PBEsol run on SnPbS₂ in R3̄m, No. 166, antimony substituting for tin (Sb_{Sn}), 1 in 7 (remark: doubtful) finished: energy of substitution = 1.02 eV
r2SCAN run on rhombohedral TaBiBa₂O₆, sodium substituting for bismuth (Na_{Bi}), 1 in 4 (remark: doubtful) finished: energy of substitution = 0.32 eV
SevenNet-l3i5 (machine-learned potential) run on molybdenum diphosphide in Cmc2₁, No. 36, chromium substituting for molybdenum (Cr_{Mo}), 1 in 12 finished: energy of substitution = 0.81 eV
r²SCAN+D3(BJ) run on Bi3Se4 in R-3m, Br substituting for Se (6-fold site), 1 in 16 finished: energy of substitution = 0.34 eV
r²SCAN+SOC run on SnSi₆C₄Ge₃ in P1, No. 1, aluminum substituting for silicon (Al_{Si}) (site 1 of 6), 1 in 18 (remark: doubtful: it includes the strain energy of another functional's geometry) finished: energy of substitution = -1.84 eV
r2SCAN run on ZnHgTe₂ in Pmn2₁, No. 31, bismuth substituting for tellurium (Bi_{Te}) (next to 3 Hg and 1 Zn), 1 in 16 finished: energy of substitution = 1.50 eV
r2SCAN run on InRh₄Se₈ in I4̄m2, No. 119, tellurium substituting for selenium (Te_{Se}) (4-fold site), 1 in 16 finished: energy of substitution = 0.36 eV
r2SCAN run on Zn₃Ca₅ in Fmmm, No. 69, copper substituting for zinc (Cu_{Zn}) (8-fold site), 1 in 12 finished: energy of substitution = 0.54 eV
PBEsol run on In₂IrSr in Cmcm, No. 63, potassium substituting for strontium (K_{Sr}), 1 in 8 (remark: doubtful) finished: energy of substitution = 1.75 eV
PET-OMAD-S (machine-learned potential) run on Zr₅Ge₃ in P6₃/mcm, No. 193, hafnium substituting for zirconium (Hf_{Zr}) (15-fold site), 1 in 20 finished: energy of substitution = 0.20 eV
HSE06 run on AlPt₆Sc in P4/mmm, No. 123, silver substituting for platinum (Ag_{Pt}) (next to 4 Al and 8 Pt), 1 in 24 finished: energy of substitution = 0.83 eV
HSE06 run on cristobalite-type germanium dioxide in P4₁2₁2, No. 92, selenium substituting for oxygen (Se_{O}), 1 in 16 finished: energy of substitution = 2.73 eV
r2SCAN run on beta-aluminum titanate in Cmcm, No. 63, iridium substituting for aluminum (Ir_{Al}), 1 in 12 finished: energy of substitution = 7.77 eV
PET-OMat-S (machine-learned potential) run on Ba2IrO4 in I4/mmm, Te substituting for Ir, 1 in 5 finished: energy of substitution = -1.30 eV
HSE06 run on IrSr₄O₆ in R3̄c, No. 167, selenium substituting for oxygen (Se_{O}), 1 in 24 (remark: doubtful: it includes the strain energy of another functional's geometry) finished: energy of substitution = 2.95 eV
LDA run on beta-gallium selenide, titanium substituting for gallium (Ti_{Ga}), 1 in 16 (remark: doubtful: it includes the strain energy of another functional's geometry) finished: energy of substitution = 0.73 eV